Simulation summary

HSEsol gives PbCl2-type ThS2 (space group Pnma) an E_form of -2.28 eV per atom. When it is measured, the formation enthalpy is -626.3 kJ/mol (298 K). vdW-DF2 predicts that TmNi₂B₂C (space group No. 139) has an E_form of -0.47 eV per atom. HSEsol gives ReSi (space group No. 198) an E_form of -0.41 eV per atom. As measured, it has a formation enthalpy of -52.7 kJ/mol (cubic, 298 K, uncertainty 20.9 kJ/mol). PBE+D3 predicts that beta-K3AlF6 (space group I4/m) has an E_form of -3.22 eV per atom. Experiment gives K3AlF6 (I41/a) a formation enthalpy of -3358.1 kJ/mol, or -3.4804 eV/atom.